{"formula": "SnAs4Te7", "sg": "P-3m1", "case": "holes", "xc": "HSE06 + SOC", "Seebeck coefficient at 900 K (doping 1e+18 per cm³) [μV/K]": 4}
{"formula": "Ge1 Hf1 Te1", "sg": "P4/nmm", "case": "negative charge carriers (e⁻)", "xc": "r2SCAN + SOC", "remark": "The undoped crystal's own electrons and holes change the coefficient by 10 μV/K or more up to 10²¹ per cm³ at 300 K, up to 10²¹ at 600 K and up to 10²¹ at 900 K, and the second set's often at heavier doping and lower temperature too. Those values, of which some even have their sign reversed, hang on the overlap, and on giving electrons and holes the same relaxation time. r2SCAN can close a real gap. HSE06 gives these bands no gap", "Seebeck coefficient at 900 K (doping 1e+21 per cm³) [μV/K]": 1}
{"formula": "Bi2 Sb2 Se3 Te3", "sg": "R3m", "case": "holes in the valence band", "xc": "HSE06 + SOC", "Seebeck coefficient at 900 K (doping 1e+18 per cm³) [μV/K]": 34, "Seebeck coefficient at 900 K (doping 1e+19 per cm³) [μV/K]": 71}
{"formula": "magnesium monosulfide", "sg": "P6_3mc", "case": "negative charge carriers (e⁻)", "xc": "HSE06 + SOC", "Seebeck coefficient at 900 K (doping 1e+18 per cm³) [μV/K]": -471, "Seebeck coefficient at 900 K (doping 1e+19 per cm³) [μV/K]": -277, "Seebeck coefficient at 900 K (doping 1e+20 per cm³) [μV/K]": -115}